| crystal | space group | case | functional | result |
|---|---|---|---|---|
| Na2AcYS4 | P2/m | at 3 GPa | PET-MAD-S 1.6 (machine-learned potential) | lowest optical phonon at the zone centre (negative if imaginary) 59.66 cm⁻¹ |
| stannite Ag2CdSnS4 | - | - | DFT-LDA | lowest optical phonon at the zone centre (negative if imaginary) 36.80 cm⁻¹ |
| LiHfRhGe | F-43m | - | DFT (PBEsol) | lowest optical phonon at the zone centre (negative if imaginary) 172.7 cm⁻¹; mean electronic relative permittivity 17.13; mean lattice thermal conductivity at 300 K 13.94 W/(m K); mean lattice thermal conductivity at 300 K with a single isotope of each element 15.11 W/(m K); long-wavelength refractive index (mean over directions) 4.139; birefringence (extraordinary less ordinary index) 0.000 |
| CoAl3 | Cmcm | - | EAM (force field) | lowest optical phonon at the zone centre (negative if imaginary) 122.5 cm⁻¹ |
| Pt2B | Pnnm | - | DFT (PBEsol) | lowest optical phonon at the zone centre (negative if imaginary) 59.58 cm⁻¹ |
| TaPt6Si4 | P-6m2 | - | DFT (r2SCAN) | lowest optical phonon at the zone centre (negative if imaginary) 21.08 cm⁻¹ |
| ordered ZrTiGe0.5Si0.5 | P4mm | biaxially strained by -1% in the (001) plane | PET-OMat-S (machine-learned potential) | lowest optical phonon at the zone centre (negative if imaginary) 124.8 cm⁻¹ |
| MgZrRuRh | F-43m | - | DFT (PBEsol) | lowest optical phonon at the zone centre (negative if imaginary) 167.7 cm⁻¹; electron-phonon coupling constant λ 0.254; electrons' mean free path at 300 K 10.10 nm |
| RbHS | Cmcm | at 3 GPa, started as Ama2 | DFT (r2SCAN) | lowest optical phonon at the zone centre (negative if imaginary) 53.91 cm⁻¹; mean electronic relative permittivity 3.058; long-wavelength refractive index (mean over directions) 1.749 |
| Cu2PtNiAl2 | P4mm | - | PET-OMat-S (machine-learned potential) | lowest optical phonon at the zone centre (negative if imaginary) 98.48 cm⁻¹ |
| LuNbSi | P4/nmm | - | DFT (PBEsol) | lowest optical phonon at the zone centre (negative if imaginary) 93.89 cm⁻¹ |
| Rb2Li2ThO4 | C2/m | - | MACE-MPA-0 (machine-learned potential) | lowest optical phonon at the zone centre (negative if imaginary) 42.25 cm⁻¹ |
| KAgSe | P4/nmm | - | DFT (PBEsol) | lowest optical phonon at the zone centre (negative if imaginary) 43.40 cm⁻¹ |
| SnNi3Ge2 | P6/mmm | - | PET-OMat-S (machine-learned potential) | lowest optical phonon at the zone centre (negative if imaginary) 103.1 cm⁻¹ |
| YGaH6 | R-3m | - | PET-OMAD-S (machine-learned potential) | lowest optical phonon at the zone centre (negative if imaginary) -91.79 cm⁻¹ |
| Ba2GaNbO6 | Fm-3m | - | PET-MAD-S 1.6 (machine-learned potential) | lowest optical phonon at the zone centre (negative if imaginary) 135.2 cm⁻¹; mean lattice thermal conductivity at 300 K 7.850 W/(m K); mean lattice thermal conductivity at 300 K with a single isotope of each element 7.899 W/(m K) |